Computed values

C14H12O3N4 (P2_1), gap: HSE06, wavelength: 589, thickness: 500 by r2SCAN+D4 with independent particles and HSE06's gap, at 589 nm -> n at 589 nm (for ħω < direct Eg) 2.11, double refraction at 589 nm (if that is longer than the direct-gap wavelength) 0.844
tetragonal germania, gap: G0W0, wavelength: 589, thickness: 500 by r2SCAN with independent particles and G0W0's gap, at 589 nm -> n at 589 nm (for ħω < direct Eg) 1.90, double refraction at 589 nm (if that is longer than the direct-gap wavelength) 0.073